Calculated properties

Formula, Symmetry, Case, Method, Conduction band minimum below the vacuum level [eV]
MgZnO2, "P3m1, trigonal", "(11-20)-oriented surface, 4.9 Å thick film", PW91, 3.36